ZrSCl [Cmcm] by r2SCAN+rVV10 -> computed band gap 0.00 eV
Sr3Ga2TiO8 [Pca21] by HSE06 -> computed band gap 4.19 eV
AgScSe₂ [R3̄m] by HSE06 -> computed band gap 1.88 eV
Cs₂Pt₃Te₂Se₂ [Fmm2] by PBE -> computed band gap 1.19 eV
NaZn(OH)3 [P42bc] by GW (G₀W₀@r2SCAN) -> computed band gap 6.70 eV
EuGe2-type BaSi₂ by r2SCAN -> computed band gap 0.00 eV [measured: BaSi2 (Pnma): band gap 1.3 eV]
CsRbO₂ [Pmmn] by GW (G₀W₀@r2SCAN) -> computed band gap 4.04 eV
GeS [Cmcm] by HSE06 -> computed band gap 0.58 eV [measured: GeS (phase not stated): band gap 1.65 eV (direct)]